Calculated properties

HSEsol run on BaMnOsO6 (P312, no. 149), biaxially strained by -1.5% in the (0001) plane finished: magnetic moment per atom = 0.6 μB per atom